Calculated properties

Formula; Symmetry; Case; Theory; Remark; Result
orthorhombic hafnium zirconium oxide HfZrO; Cmmm, orthorhombic; -; DFT-LDA; doubtful: it includes the strain energy of another functional's geometry; mixing energy relative to Zr2O and Hf2O in the P42/mnm structure 0.415 meV atom⁻¹
tetragonal Ti-Pd compound TiPd8(001); I4/mmm, tetragonal; film thickness 7.7 Å; HSE; -; calculated band-gap energy 0.00 eV
tetragonal Mn4Co2SiGe; P-4m2, tetragonal; -; PET-OMat-S (machine-learned potential); -; volume 11.5 Å³ per atom
orthorhombic Ba-Sr-Pd compound Ba2Sr3Pd(100); Immm, orthorhombic; film thickness 8.8 Å; PET-OMAD-S (machine-learned potential); -; specific surface energy 0.38 J/m2
hexagonal tantalum niobium tungsten sulfide TaNbW2S8; P-6m2, hexagonal; neutral W vacancy (V(W)), periodic cell with 48 atoms; TM; -; DOS within ~0.4 eV of E_F 0.493 states/eV per atom
monoclinic Ca-Au-Sn compound Ca3Au9Sn2(001); C2/m, monoclinic; film thickness 13.4 Å; GGA-PBEsol; -; vacuum work function 3.69 eV
PtPd4Ni4; I4/mmm; Co substituting for Ni, 1 in 12; r²SCAN; -; "DOS within ~0.4 eV of E_F 0.965 states/eV per atom; spin polarisation of the electronic states near the Fermi level -69.66 %; total spin magnetic moment of the cell 17.5 μ_B; largest on-site spin moment 2.283 μ_B"
TiRh3; Pm-3m; -; N12; -; DOS within ~0.4 eV of E_F 0.927 states/eV per atom
triclinic K2FeCuC6N6; P-1, triclinic; neutral K vacancy (V(K)), periodic cell with 32 atoms; HSE; doubtful; calculated largest gap near E_F 1.802 eV
tetragonal Ag-Al compound Ag5Al3; P-4m2, tetragonal; -; LAK; -; DOS within ~0.4 eV of E_F 0.247 states/eV per atom
Cu2SiSe3; Imm2; neutral Ar interstitial, 30-atom cell, from the pure elements; r²SCAN; -; defect formation enthalpy ΔH_f 3.96 eV
RbMo3Se3; P63/m; (0001) surface, 8.9 Å film; DFT-LDA; doubtful: it includes the strain energy of another functional's geometry; specific surface energy 1.04 J/m2
ScZn3AlO6; R3m; neutral Al-on-Zn antisite (site 2 of 3), 33-atom cell, from the pure elements; optB88-vdW; doubtful: it includes the strain energy of another functional's geometry; defect formation enthalpy ΔH_f -1.97 eV
orthorhombic SiSe; Cmc2_1, orthorhombic; 2D sheet, 1 ML; r2SCAN+D3(BJ); -; cleaving energy 0.28 J/m2
tetragonal Co-Pt compound Co2Pt(110); I4/mmm, tetragonal; film thickness 9.3 Å; GGA-PBEsol; -; specific surface energy 2.60 J/m2
monoclinic Ga2AlAsTe3; Cm, monoclinic; -; HSE; -; volume 28.8 Å³ per atom
tetragonal Ti-Co-Al compound TiCo2Al5; I4/mmm, tetragonal; substitutional Ni impurity at the Co site (Ni(Co)), sublattice concentration 1/8; HSE; -; substitutional energy -0.54 eV
Cd2HgO3; R-3m; (11-20) surface, 3.4 Å film; r2SCAN+rVV10; -; specific surface energy 0.78 J/m2
iron phosphide FeP4; -; (110)-oriented film, thickness ≈ 9 Å, As substituted for the outermost P; mBEEF; -; ionization potential (IP) 5.39 eV
Al5InSb6; P31m; -; HSE; -; mixing energy relative to InSb and AlSb in the P63mc structure 1.909 meV atom⁻¹
cubic cadmium zirconium fluoride CdZrF6(001); Fm-3m, cubic; film thickness 4.2 Å; HSE; -; specific surface energy 0.33 J/m2
trigonal Ru-Rh-Ni compound Ru4RhNi(11-20); P3m1, trigonal; film thickness 8.0 Å; GGA-PBEsol; -; specific surface energy 3.42 J/m2
cubic titanium copper sulfide TiCu3S4; P-43m, cubic; substitutional Cl impurity at the S site (Cl(S)), sublattice concentration 1/16; GGA-PBEsol; -; DOS within ~0.4 eV of E_F 0.621 states/eV per atom
Ir4Pt2Al3Co3; I4/mmm; -; PET-OMat-S (machine-learned potential); -; volume 13.5 Å³ per atom